At the r²SCAN level, the neutral selenium self-interstitial (Se_{i}) in 2H-VSe2 (supercell of 24 atoms) (remark: doubtful: the moment doesn't fit the electron count, so bands are partly filled on this k-mesh) shows a net spin magnetisation per cell of 4.857 μ_B and a largest on-site spin moment of 1.046 μ_B.